Relaxed structures from a DFT study of H2 adsorbed on Rh(211) precovered with 2.2 (MeCp) per nm²

They can include metastable forms and reference structures, such as a clean host or a free molecule. Learned potentials proposed many of the starting structures, and made any amorphous part.

A slab (C24H30Rh120), relaxed in rev-vdW-DF2 with the first 60 atoms held:
174
Lattice="13.4753 0 0 -2.6951 13.2031 0 0 0 25" pbc="T T F"
Rh 6.738 0 6
Rh -0.27 1.32 6
Rh 6.199 2.641 6
Rh -0.808 3.961 6
Rh 5.66 5.281 6
Rh -1.347 6.601 6
Rh 5.121 7.922 6
Rh -1.887 9.242 6
Rh 4.582 10.562 6
Rh -2.426 11.883 6
Rh 2.156 0.44 6.778
Rh 8.624 1.76 6.778
Rh 1.617 3.081 6.778
Rh 8.085 4.401 6.778
Rh 1.078 5.721 6.778
Rh 7.546 7.042 6.778
Rh 0.539 8.362 6.778
Rh 7.007 9.682 6.778
Rh 0 11.002 6.778
Rh 6.468 12.323 6.778
Rh 11.05 0.88 7.556
Rh 4.043 2.2 7.556
Rh 10.511 3.521 7.556
Rh 3.504 4.841 7.556
Rh 9.972 6.161 7.556
Rh 2.965 7.482 7.556
Rh 9.433 8.802 7.556
Rh 2.426 10.122 7.556
Rh 8.894 11.443 7.556
Rh 1.887 12.763 7.556
Rh 0 0 8.334
Rh 6.468 1.32 8.334
Rh -0.539 2.641 8.334
Rh 5.929 3.961 8.334
Rh -1.078 5.281 8.334
Rh 5.39 6.601 8.334
Rh -1.617 7.922 8.334
Rh 4.851 9.242 8.334
Rh -2.156 10.562 8.334
Rh 4.312 11.883 8.334
Rh 8.894 0.44 9.112
Rh 1.887 1.76 9.112
Rh 8.355 3.081 9.112
Rh 1.347 4.401 9.112
Rh 7.816 5.721 9.112
Rh 0.808 7.042 9.112
Rh 7.277 8.362 9.112
Rh 0.27 9.682 9.112
Rh 6.738 11.002 9.112
Rh -0.269 12.323 9.112
Rh 4.312 0.88 9.89
Rh 10.78 2.2 9.89
Rh 3.773 3.521 9.89
Rh 10.241 4.841 9.89
Rh 3.234 6.161 9.89
Rh 9.702 7.482 9.89
Rh 2.695 8.802 9.89
Rh 9.163 10.122 9.89
Rh 2.156 11.443 9.89
Rh 8.624 12.763 9.89
Rh 13.191 1.315 10.662
Rh 6.179 2.634 10.657
Rh 12.65 3.96 10.661
Rh 5.639 5.285 10.659
Rh 12.113 6.603 10.657
Rh 5.113 7.921 10.652
Rh 11.582 9.24 10.666
Rh 4.568 10.559 10.668
Rh 11.036 11.878 10.663
Rh 4.03 13.196 10.658
Rh 2.143 0.427 11.415
Rh 8.613 1.744 11.402
Rh 1.598 3.078 11.399
Rh 8.067 4.397 11.393
Rh 1.051 5.74 11.441
Rh 7.529 7.058 11.42
Rh 0.525 8.35 11.431
Rh 6.993 9.669 11.43
Rh -0.018 11.003 11.427
Rh 6.457 12.319 11.412
Rh 11.052 0.875 12.196
Rh 4.041 2.202 12.213
Rh 10.52 3.505 12.203
Rh 3.495 4.849 12.22
Rh 9.973 6.177 12.195
Rh 2.963 7.475 12.181
Rh 9.436 8.802 12.192
Rh 2.425 10.126 12.213
Rh 8.898 11.444 12.217
Rh 1.884 12.765 12.189
Rh 6.466 1.323 13.018
Rh 12.926 2.633 13.036
Rh 5.937 3.966 12.997
Rh 12.383 5.284 13.012
Rh 5.383 6.606 13.012
Rh 11.85 7.921 13.035
Rh 4.845 9.232 13.018
Rh 11.313 10.568 13.03
Rh 4.303 11.888 13.026
Rh 10.765 13.201 13.03
Rh 1.846 1.769 13.679
Rh 8.319 3.098 13.669
Rh 1.317 4.371 13.677
Rh 7.794 5.687 13.665
Rh 0.239 9.675 13.672
Rh 6.707 10.988 13.661
Rh 8.817 0.448 13.789
Rh -0.343 12.333 13.845
Rh 0.754 7.021 13.938
Rh 7.214 8.331 13.893
Rh 10.182 4.821 14.405
Rh 2.709 8.802 14.424
Rh 9.145 10.099 14.448
Rh 4.249 0.878 14.457
Rh 10.688 2.198 14.495
Rh 3.789 3.519 14.451
Rh 3.193 6.123 14.476
Rh 9.658 7.433 14.491
Rh 2.075 11.435 14.467
Rh 8.521 12.747 14.481
C 8.82 0.513 15.927
H 4.535 3.714 15.968
C 7.174 7.526 15.964
C 7.102 8.956 16.011
C -0.223 12.43 16.015
H -0.181 4.442 16.094
H 12.156 5.802 16.084
C 0.772 6.372 16.066
H 6.319 6.854 16.056
C 0.718 7.806 16.058
H 7.764 0.351 16.174
H 3.709 3.382 16.155
H -0.205 8.367 16.215
H 6.173 9.512 16.158
H -2.072 11.301 16.215
C 0.834 11.415 16.247
C 7.128 12.67 16.2
C 3.148 0.527 16.265
C 9.487 1.794 16.26
C 2.179 5.993 16.341
C 8.553 7.132 16.315
C 8.442 9.489 16.343
H -2.262 13.057 16.296
C 2.061 8.346 16.353
H 6.841 11.648 16.44
C -0.345 5.463 16.475
C 2.947 7.196 16.504
C 11.059 0.086 16.578
C 4.535 0.305 16.558
H 2.578 1.407 16.569
C 10.854 1.54 16.626
H 8.929 2.682 16.564
C 9.321 8.325 16.555
H 0.563 10.406 16.555
C 2.079 12.064 16.555
C -1.604 12.226 16.588
H 2.414 5.042 16.821
H 8.784 6.158 16.754
H 5.208 1.022 17.03
H 3.919 7.256 16.993
H 2.205 9.246 16.955
H 8.554 10.37 16.986
H 2.937 11.601 17.047
H 12.782 2.365 17.134
H 11.229 9.203 17.062
H 9.169 12.799 17.131
C 11.729 2.433 17.449
H 11.414 3.482 17.369
H 11.12 7.451 17.369
C 10.561 8.396 17.396
H -0.399 5.413 17.58
H -1.556 12.182 17.696
H 10.292 8.603 18.449
H 11.68 2.137 18.513

A slab (C24H30Rh120), relaxed in rev-vdW-DF2 with the first 60 atoms held:
174
Lattice="13.4753 0 0 -2.6951 13.2031 0 0 0 25" pbc="T T F"
Rh 6.738 0 6
Rh -0.27 1.32 6
Rh 6.199 2.641 6
Rh -0.808 3.961 6
Rh 5.66 5.281 6
Rh -1.347 6.601 6
Rh 5.121 7.922 6
Rh -1.887 9.242 6
Rh 4.582 10.562 6
Rh -2.426 11.883 6
Rh 2.156 0.44 6.778
Rh 8.624 1.76 6.778
Rh 1.617 3.081 6.778
Rh 8.085 4.401 6.778
Rh 1.078 5.721 6.778
Rh 7.546 7.042 6.778
Rh 0.539 8.362 6.778
Rh 7.007 9.682 6.778
Rh 0 11.002 6.778
Rh 6.468 12.323 6.778
Rh 11.05 0.88 7.556
Rh 4.043 2.2 7.556
Rh 10.511 3.521 7.556
Rh 3.504 4.841 7.556
Rh 9.972 6.161 7.556
Rh 2.965 7.482 7.556
Rh 9.433 8.802 7.556
Rh 2.426 10.122 7.556
Rh 8.894 11.443 7.556
Rh 1.887 12.763 7.556
Rh 0 0 8.334
Rh 6.468 1.32 8.334
Rh -0.539 2.641 8.334
Rh 5.929 3.961 8.334
Rh -1.078 5.281 8.334
Rh 5.39 6.601 8.334
Rh -1.617 7.922 8.334
Rh 4.851 9.242 8.334
Rh -2.156 10.562 8.334
Rh 4.312 11.883 8.334
Rh 8.894 0.44 9.112
Rh 1.887 1.76 9.112
Rh 8.355 3.081 9.112
Rh 1.347 4.401 9.112
Rh 7.816 5.721 9.112
Rh 0.808 7.042 9.112
Rh 7.277 8.362 9.112
Rh 0.27 9.682 9.112
Rh 6.738 11.002 9.112
Rh -0.269 12.323 9.112
Rh 4.312 0.88 9.89
Rh 10.78 2.2 9.89
Rh 3.773 3.521 9.89
Rh 10.241 4.841 9.89
Rh 3.234 6.161 9.89
Rh 9.702 7.482 9.89
Rh 2.695 8.802 9.89
Rh 9.163 10.122 9.89
Rh 2.156 11.443 9.89
Rh 8.624 12.763 9.89
Rh 6.724 0.001 10.657
Rh 13.19 1.316 10.658
Rh 6.181 2.639 10.655
Rh 12.651 3.962 10.659
Rh 5.646 5.28 10.661
Rh 12.115 6.6 10.661
Rh 5.108 7.92 10.66
Rh 11.584 9.242 10.66
Rh 4.565 10.555 10.664
Rh 11.035 11.875 10.656
Rh 2.136 0.408 11.436
Rh 8.603 1.774 11.413
Rh 1.603 3.08 11.398
Rh 8.066 4.393 11.427
Rh 1.062 5.734 11.413
Rh 7.536 7.047 11.428
Rh 0.526 8.354 11.428
Rh 6.999 9.654 11.419
Rh -0.021 11.007 11.433
Rh 6.442 12.316 11.397
Rh 11.05 0.891 12.192
Rh 4.045 2.18 12.192
Rh 10.509 3.523 12.19
Rh 3.51 4.864 12.195
Rh 9.976 6.158 12.217
Rh 2.966 7.481 12.197
Rh 9.441 8.799 12.185
Rh 2.422 10.122 12.216
Rh 8.895 11.42 12.193
Rh 1.881 12.766 12.187
Rh 6.468 1.311 13.02
Rh -0.54 2.652 13.025
Rh 5.937 3.956 13.008
Rh 12.391 5.282 13.028
Rh 5.399 6.618 13.006
Rh 11.856 7.915 13.02
Rh 4.843 9.241 13.021
Rh 11.3 10.554 13.032
Rh 4.293 11.884 13.024
Rh 10.761 13.196 13.002
Rh 8.866 0.412 13.671
Rh 1.841 1.779 13.671
Rh 1.325 4.383 13.679
Rh 7.794 5.715 13.67
Rh 0.233 9.68 13.669
Rh 6.693 11.022 13.662
Rh 0.753 7.003 13.846
Rh 8.29 3.036 13.861
Rh 7.218 8.366 13.899
Rh -0.364 12.319 13.944
Rh 3.729 3.517 14.413
Rh 9.697 7.494 14.441
Rh 2.132 11.451 14.434
Rh 8.561 12.749 14.395
Rh 4.252 0.892 14.504
Rh 10.735 2.159 14.459
Rh 10.162 4.81 14.478
Rh 3.221 6.152 14.513
Rh 2.613 8.788 14.464
Rh 9.096 10.155 14.495
H 4.803 2.398 15.192
H 4.335 4.955 15.177
C 8.447 2.954 16.027
C 0.886 6.993 16.015
C 7.4 7.696 16.023
C 6.911 9.041 15.985
C -0.151 11.607 16.047
H 0.36 1.122 16.101
H 5.862 9.32 16.106
H 10.677 12.609 16.088
C -0.664 12.948 16.063
H 6.766 6.818 16.163
H -1.253 7.323 16.227
C 1.427 8.357 16.227
H -0.785 10.73 16.201
H 6.774 1.62 16.332
C 9.602 2.042 16.268
C 8.996 4.314 16.252
H -0.747 5.625 16.267
C 2.03 6.091 16.304
C 8.843 7.726 16.344
C 8.021 9.959 16.349
C 1.298 11.633 16.347
C 3.175 0.642 16.35
H 6.35 3.34 16.433
C 0.639 0.124 16.477
C 9.196 9.138 16.517
H 0.756 9.169 16.5
C 1.656 13.037 16.526
H 9.443 1.012 16.594
C 10.772 2.818 16.563
C 10.391 4.231 16.57
H 1.874 5.061 16.632
H 8.336 5.127 16.552
C -0.465 6.638 16.582
C 3.193 6.875 16.607
C 2.821 8.286 16.569
H 6.981 11.835 16.601
C 7.129 2.603 16.674
H 3.025 1.616 16.818
H 5.255 0.153 17.041
H 11.683 2.444 17.032
H 9.307 6.957 16.969
H 1.773 10.862 16.958
H 10.962 4.998 17.09
H 4.087 6.507 17.11
H 3.4 9.069 17.061
H 10.091 9.46 17.052
C 7.749 11.228 17.111
H 8.658 11.837 17.227
H 0.574 0.138 17.582
H -0.434 6.673 17.691
H 7.255 2.571 17.774
H 7.372 10.993 18.125

A slab (C24H30Rh120), relaxed in rev-vdW-DF2 with the first 60 atoms held:
174
Lattice="13.4753 0 0 -2.6951 13.2031 0 0 0 25" pbc="T T F"
Rh 6.738 0 6
Rh -0.27 1.32 6
Rh 6.199 2.641 6
Rh -0.808 3.961 6
Rh 5.66 5.281 6
Rh -1.347 6.601 6
Rh 5.121 7.922 6
Rh -1.887 9.242 6
Rh 4.582 10.562 6
Rh -2.426 11.883 6
Rh 2.156 0.44 6.778
Rh 8.624 1.76 6.778
Rh 1.617 3.081 6.778
Rh 8.085 4.401 6.778
Rh 1.078 5.721 6.778
Rh 7.546 7.042 6.778
Rh 0.539 8.362 6.778
Rh 7.007 9.682 6.778
Rh 0 11.002 6.778
Rh 6.468 12.323 6.778
Rh 11.05 0.88 7.556
Rh 4.043 2.2 7.556
Rh 10.511 3.521 7.556
Rh 3.504 4.841 7.556
Rh 9.972 6.161 7.556
Rh 2.965 7.482 7.556
Rh 9.433 8.802 7.556
Rh 2.426 10.122 7.556
Rh 8.894 11.443 7.556
Rh 1.887 12.763 7.556
Rh 0 0 8.334
Rh 6.468 1.32 8.334
Rh -0.539 2.641 8.334
Rh 5.929 3.961 8.334
Rh -1.078 5.281 8.334
Rh 5.39 6.601 8.334
Rh -1.617 7.922 8.334
Rh 4.851 9.242 8.334
Rh -2.156 10.562 8.334
Rh 4.312 11.883 8.334
Rh 8.894 0.44 9.112
Rh 1.887 1.76 9.112
Rh 8.355 3.081 9.112
Rh 1.347 4.401 9.112
Rh 7.816 5.721 9.112
Rh 0.808 7.042 9.112
Rh 7.277 8.362 9.112
Rh 0.27 9.682 9.112
Rh 6.738 11.002 9.112
Rh -0.269 12.323 9.112
Rh 4.312 0.88 9.89
Rh 10.78 2.2 9.89
Rh 3.773 3.521 9.89
Rh 10.241 4.841 9.89
Rh 3.234 6.161 9.89
Rh 9.702 7.482 9.89
Rh 2.695 8.802 9.89
Rh 9.163 10.122 9.89
Rh 2.156 11.443 9.89
Rh 8.624 12.763 9.89
Rh 6.732 -0.001 10.665
Rh 13.19 1.312 10.665
Rh 6.185 2.633 10.656
Rh 12.654 3.962 10.655
Rh 5.643 5.275 10.657
Rh 12.11 6.601 10.659
Rh 5.103 7.924 10.659
Rh 11.575 9.243 10.667
Rh 4.568 10.562 10.663
Rh 11.038 11.881 10.663
Rh 2.148 0.414 11.418
Rh 8.605 1.765 11.433
Rh 1.594 3.074 11.396
Rh 8.067 4.368 11.429
Rh 1.055 5.734 11.412
Rh 7.53 7.037 11.388
Rh 0.518 8.357 11.426
Rh 6.989 9.693 11.406
Rh -0.016 11.009 11.434
Rh 6.454 12.318 11.424
Rh 11.049 0.877 12.217
Rh 4.047 2.178 12.193
Rh 10.508 3.518 12.182
Rh 3.502 4.849 12.193
Rh 9.973 6.144 12.194
Rh 2.961 7.483 12.189
Rh 9.438 8.821 12.198
Rh 2.426 10.123 12.216
Rh 8.893 11.445 12.192
Rh 1.892 12.76 12.184
Rh 13.47 -0.001 13.025
Rh 6.46 1.321 13.035
Rh 12.922 2.643 13.021
Rh 5.916 3.958 13.006
Rh 12.392 5.275 13.026
Rh 5.378 6.605 13.018
Rh 11.852 7.917 13.031
Rh 4.845 9.239 13.032
Rh 11.312 10.573 13.031
Rh 4.314 11.879 13.028
Rh 8.864 0.44 13.672
Rh 1.845 1.778 13.663
Rh 1.316 4.374 13.671
Rh 7.777 5.745 13.662
Rh 7.249 8.333 13.661
Rh 0.242 9.679 13.673
Rh 0.746 7.012 13.843
Rh 6.678 10.962 13.826
Rh 8.28 3.089 13.945
Rh -0.325 12.332 13.91
Rh 10.766 2.211 14.436
Rh 3.707 3.509 14.397
Rh 9.646 7.474 14.398
Rh 2.152 11.454 14.441
Rh 4.269 0.918 14.482
Rh 10.181 4.876 14.473
Rh 3.174 6.119 14.464
Rh 2.623 8.777 14.471
Rh 9.095 10.073 14.49
Rh 8.55 12.73 14.473
C 0.879 6.974 16.014
C 6.829 10.917 15.983
C -0.142 11.707 16.037
C -0.586 13.069 16.005
H 1.071 0.179 16.132
C 8.482 2.425 16.061
H 5.855 3.492 16.085
C 7.998 3.776 16.067
H 6.361 5.194 16.095
H 7.835 1.56 16.231
H -0.85 5.695 16.241
H -0.804 10.853 16.195
C 7.372 12.265 16.244
C 9.933 2.423 16.346
C 9.164 4.655 16.336
C 1.997 6.021 16.264
H -1.227 7.425 16.29
H 6.867 8.072 16.301
C 1.476 8.312 16.25
C 7.925 9.966 16.315
H 5.796 10.675 16.267
C 1.305 11.691 16.345
C 3.254 0.745 16.358
C 10.325 3.823 16.501
C 6.614 4.19 16.475
C 1.707 13.087 16.51
H 6.722 13.093 16.519
H -0.365 2.369 16.565
H 2.418 2.734 16.562
H 1.801 4.994 16.578
C -0.483 6.67 16.593
C 3.197 6.752 16.561
C 2.874 8.18 16.558
H 0.843 9.143 16.558
C 9.11 10.735 16.588
C 8.768 12.158 16.567
H 9.034 5.63 16.813
H 8.53 7.985 16.949
C 7.625 8.612 16.896
H 5.318 0.179 17.022
H 10.398 1.647 16.961
H 11.244 4.126 16.998
H 4.088 6.342 17.041
H 3.495 8.931 17.049
H 1.751 10.911 16.969
C 3.066 2.03 17.118
H 9.998 10.343 17.088
H 9.368 12.921 17.066
H -0.225 2.372 17.309
H 4.03 2.521 17.314
H 6.547 4.21 17.58
H -0.43 6.652 17.7
H 7.228 8.728 17.924
H 2.579 1.837 18.093

A slab (C24H30Rh120), relaxed in rev-vdW-DF2 with the first 60 atoms held:
174
Lattice="13.4753 0 0 -2.6951 13.2031 0 0 0 27.5" pbc="T T F"
Rh 6.738 0 6
Rh -0.27 1.32 6
Rh 6.199 2.641 6
Rh -0.808 3.961 6
Rh 5.66 5.281 6
Rh -1.347 6.601 6
Rh 5.121 7.922 6
Rh -1.887 9.242 6
Rh 4.582 10.562 6
Rh -2.426 11.883 6
Rh 2.156 0.44 6.778
Rh 8.624 1.76 6.778
Rh 1.617 3.081 6.778
Rh 8.085 4.401 6.778
Rh 1.078 5.721 6.778
Rh 7.546 7.042 6.778
Rh 0.539 8.362 6.778
Rh 7.007 9.682 6.778
Rh 0 11.002 6.778
Rh 6.468 12.323 6.778
Rh 11.05 0.88 7.556
Rh 4.043 2.2 7.556
Rh 10.511 3.521 7.556
Rh 3.504 4.841 7.556
Rh 9.972 6.161 7.556
Rh 2.965 7.482 7.556
Rh 9.433 8.802 7.556
Rh 2.426 10.122 7.556
Rh 8.894 11.443 7.556
Rh 1.887 12.763 7.556
Rh 0 0 8.334
Rh 6.468 1.32 8.334
Rh -0.539 2.641 8.334
Rh 5.929 3.961 8.334
Rh -1.078 5.281 8.334
Rh 5.39 6.601 8.334
Rh -1.617 7.922 8.334
Rh 4.851 9.242 8.334
Rh -2.156 10.562 8.334
Rh 4.312 11.883 8.334
Rh 8.894 0.44 9.112
Rh 1.887 1.76 9.112
Rh 8.355 3.081 9.112
Rh 1.347 4.401 9.112
Rh 7.816 5.721 9.112
Rh 0.808 7.042 9.112
Rh 7.277 8.362 9.112
Rh 0.27 9.682 9.112
Rh 6.738 11.002 9.112
Rh -0.269 12.323 9.112
Rh 4.312 0.88 9.89
Rh 10.78 2.2 9.89
Rh 3.773 3.521 9.89
Rh 10.241 4.841 9.89
Rh 3.234 6.161 9.89
Rh 9.702 7.482 9.89
Rh 2.695 8.802 9.89
Rh 9.163 10.122 9.89
Rh 2.156 11.443 9.89
Rh 8.624 12.763 9.89
Rh 6.731 0 10.665
Rh 13.19 1.312 10.664
Rh 6.184 2.632 10.658
Rh 12.654 3.963 10.655
Rh 5.643 5.275 10.656
Rh 12.111 6.601 10.66
Rh 5.104 7.924 10.659
Rh 11.574 9.242 10.666
Rh 4.567 10.562 10.663
Rh 11.038 11.88 10.662
Rh 2.147 0.414 11.417
Rh 8.604 1.765 11.434
Rh 1.593 3.076 11.395
Rh 8.067 4.367 11.429
Rh 1.055 5.736 11.411
Rh 7.53 7.037 11.387
Rh 0.518 8.357 11.426
Rh 6.99 9.693 11.405
Rh -0.016 11.008 11.431
Rh 6.452 12.318 11.424
Rh 11.048 0.875 12.215
Rh 4.046 2.179 12.192
Rh 10.508 3.519 12.181
Rh 3.503 4.85 12.191
Rh 9.973 6.144 12.193
Rh 2.961 7.484 12.187
Rh 9.438 8.819 12.197
Rh 2.427 10.122 12.213
Rh 8.892 11.444 12.192
Rh 1.891 12.762 12.185
Rh 13.468 -0.001 13.021
Rh 6.456 1.321 13.039
Rh 12.923 2.645 13.019
Rh 5.918 3.958 13.005
Rh 12.393 5.276 13.027
Rh 5.38 6.605 13.017
Rh 11.853 7.917 13.032
Rh 4.846 9.239 13.029
Rh 11.31 10.571 13.027
Rh 4.313 11.878 13.029
Rh 8.865 0.44 13.671
Rh 1.843 1.781 13.659
Rh 1.317 4.376 13.67
Rh 7.778 5.743 13.661
Rh 7.251 8.333 13.659
Rh 0.245 9.679 13.671
Rh 0.748 7.017 13.846
Rh 6.678 10.964 13.824
Rh 8.282 3.086 13.948
Rh -0.33 12.326 13.901
Rh 10.772 2.21 14.433
Rh 3.71 3.51 14.393
Rh 9.648 7.472 14.397
Rh 2.153 11.463 14.441
Rh 4.242 0.915 14.495
Rh 10.181 4.873 14.476
Rh 3.176 6.119 14.46
Rh 2.63 8.781 14.469
Rh 9.093 10.072 14.49
Rh 8.551 12.729 14.473
C 0.89 6.993 16.018
C 6.821 10.924 15.979
C -0.127 11.67 16.027
C -0.651 13.002 15.981
H 0.989 0.054 16.1
C 8.499 2.419 16.062
H 5.865 3.434 16.118
C 7.999 3.765 16.067
H 6.33 5.148 16.083
H 7.861 1.548 16.233
H -0.86 5.741 16.236
H -0.74 10.778 16.172
C 7.379 12.266 16.243
C 3.131 0.745 16.343
C 9.95 2.432 16.346
C 9.156 4.656 16.337
C 1.998 6.028 16.26
H -1.206 7.476 16.308
H 6.847 8.068 16.256
C 1.505 8.325 16.258
C 7.906 9.96 16.309
H 5.786 10.693 16.263
C 1.314 11.738 16.348
C 10.326 3.837 16.501
C 6.611 4.159 16.482
H 6.738 13.099 16.524
C 1.63 13.159 16.521
H 2.03 2.59 16.568
H 1.794 5.001 16.569
C -0.475 6.705 16.599
C 3.209 6.743 16.555
C 2.901 8.174 16.555
H 0.886 9.163 16.576
C 9.099 10.714 16.59
C 8.772 12.141 16.569
H 9.016 5.63 16.812
C 7.588 8.605 16.876
H 10.422 1.661 16.961
H 11.243 4.15 16.998
H 4.095 6.322 17.033
H 8.49 7.976 16.954
H 3.536 8.919 17.04
H 1.796 10.984 16.978
H 5.21 0.301 17.059
C 2.826 2.021 17.079
H 9.979 10.311 17.095
H 9.379 12.897 17.071
H 3.714 2.666 17.167
H 6.557 4.203 17.587
H -0.417 6.673 17.705
H 7.16 8.717 17.891
H 2.473 1.796 18.104
H 10.591 7.52 19.441
H 10.012 7.896 19.737

A slab (C24H28Rh120), relaxed in rev-vdW-DF2 with the first 60 atoms held:
172
Lattice="13.4753 0 0 -2.6951 13.2031 0 0 0 25" pbc="T T F"
Rh 6.738 0 6
Rh -0.27 1.32 6
Rh 6.199 2.641 6
Rh -0.808 3.961 6
Rh 5.66 5.281 6
Rh -1.347 6.601 6
Rh 5.121 7.922 6
Rh -1.887 9.242 6
Rh 4.582 10.562 6
Rh -2.426 11.883 6
Rh 2.156 0.44 6.778
Rh 8.624 1.76 6.778
Rh 1.617 3.081 6.778
Rh 8.085 4.401 6.778
Rh 1.078 5.721 6.778
Rh 7.546 7.042 6.778
Rh 0.539 8.362 6.778
Rh 7.007 9.682 6.778
Rh 0 11.002 6.778
Rh 6.468 12.323 6.778
Rh 11.05 0.88 7.556
Rh 4.043 2.2 7.556
Rh 10.511 3.521 7.556
Rh 3.504 4.841 7.556
Rh 9.972 6.161 7.556
Rh 2.965 7.482 7.556
Rh 9.433 8.802 7.556
Rh 2.426 10.122 7.556
Rh 8.894 11.443 7.556
Rh 1.887 12.763 7.556
Rh 0 0 8.334
Rh 6.468 1.32 8.334
Rh -0.539 2.641 8.334
Rh 5.929 3.961 8.334
Rh -1.078 5.281 8.334
Rh 5.39 6.601 8.334
Rh -1.617 7.922 8.334
Rh 4.851 9.242 8.334
Rh -2.156 10.562 8.334
Rh 4.312 11.883 8.334
Rh 8.894 0.44 9.112
Rh 1.887 1.76 9.112
Rh 8.355 3.081 9.112
Rh 1.347 4.401 9.112
Rh 7.816 5.721 9.112
Rh 0.808 7.042 9.112
Rh 7.277 8.362 9.112
Rh 0.27 9.682 9.112
Rh 6.738 11.002 9.112
Rh -0.269 12.323 9.112
Rh 4.312 0.88 9.89
Rh 10.78 2.2 9.89
Rh 3.773 3.521 9.89
Rh 10.241 4.841 9.89
Rh 3.234 6.161 9.89
Rh 9.702 7.482 9.89
Rh 2.695 8.802 9.89
Rh 9.163 10.122 9.89
Rh 2.156 11.443 9.89
Rh 8.624 12.763 9.89
Rh 13.191 1.314 10.661
Rh 6.18 2.635 10.656
Rh 12.648 3.961 10.662
Rh 5.64 5.284 10.658
Rh 12.112 6.604 10.66
Rh 5.115 7.921 10.653
Rh 11.582 9.24 10.668
Rh 4.568 10.559 10.668
Rh 11.036 11.877 10.665
Rh 4.031 13.197 10.659
Rh 2.142 0.419 11.411
Rh 8.614 1.745 11.402
Rh 1.594 3.077 11.392
Rh 8.057 4.396 11.399
Rh 1.047 5.745 11.436
Rh 7.53 7.058 11.42
Rh 0.524 8.351 11.434
Rh 6.994 9.669 11.43
Rh -0.017 11.001 11.429
Rh 6.458 12.319 11.412
Rh 11.053 0.875 12.196
Rh 4.043 2.192 12.188
Rh 10.518 3.506 12.204
Rh 3.494 4.86 12.192
Rh 9.969 6.176 12.195
Rh 2.962 7.485 12.179
Rh 9.439 8.803 12.193
Rh 2.424 10.126 12.214
Rh 8.898 11.443 12.217
Rh 1.887 12.758 12.188
Rh 13.466 0.002 13.035
Rh 6.465 1.32 13.017
Rh 12.923 2.633 13.031
Rh 5.909 3.959 13.027
Rh 12.385 5.284 13.016
Rh 5.382 6.608 13.011
Rh 11.853 7.921 13.04
Rh 4.846 9.235 13.019
Rh -2.159 10.571 13.034
Rh 4.305 11.886 13.026
Rh 1.851 1.777 13.674
Rh 8.312 3.097 13.671
Rh 1.323 4.367 13.67
Rh 7.787 5.685 13.666
Rh 0.244 9.676 13.678
Rh 6.708 10.988 13.662
Rh 8.817 0.446 13.786
Rh 0.76 7.017 13.947
Rh 7.215 8.331 13.893
Rh -0.334 12.34 13.853
Rh 3.717 3.506 14.396
Rh 10.179 4.82 14.405
Rh 2.713 8.796 14.429
Rh 9.147 10.099 14.449
Rh 4.257 0.905 14.457
Rh 10.684 2.198 14.496
Rh 3.21 6.11 14.467
Rh 9.658 7.431 14.489
Rh 2.083 11.442 14.471
Rh 8.522 12.747 14.48
C 8.814 0.507 15.923
C 7.182 7.521 15.967
C 7.106 8.951 16.013
C -0.2 12.467 16.026
H -0.152 4.397 16.085
H 12.192 5.762 16.099
C 0.808 6.324 16.074
H 6.329 6.847 16.059
C 0.75 7.758 16.075
H 7.759 0.343 16.169
H -0.171 8.316 16.247
H 6.177 9.505 16.162
H -2.05 11.341 16.237
C 7.125 12.667 16.196
C 3.18 0.563 16.275
C 9.477 1.789 16.258
C 2.218 5.944 16.34
C 8.561 7.13 16.317
C 8.447 9.486 16.343
C 0.851 11.445 16.258
H -2.24 13.099 16.304
C 2.094 8.301 16.359
H 6.84 11.644 16.436
C -0.309 5.413 16.479
C 2.985 7.15 16.5
C 11.054 0.085 16.577
C 4.568 0.33 16.555
H 2.62 1.446 16.592
C 10.843 1.539 16.626
H 8.915 2.676 16.561
C 9.328 8.325 16.552
H 0.579 10.437 16.569
C 2.102 12.088 16.555
C -1.582 12.269 16.602
H 2.465 4.989 16.811
H 8.794 6.157 16.756
H 5.249 1.046 17.017
H 3.96 7.211 16.982
H 2.237 9.199 16.966
H 11.242 9.201 17.037
H 8.557 10.367 16.986
H 2.96 11.621 17.042
H 9.164 12.801 17.129
H 12.768 2.36 17.152
H 11.401 3.482 17.37
H 11.131 7.452 17.357
C 10.575 8.399 17.383
C 11.712 2.433 17.455
H -0.354 5.352 17.584
H -1.532 12.233 17.709
H 10.316 8.614 18.436
H 11.651 2.139 18.52
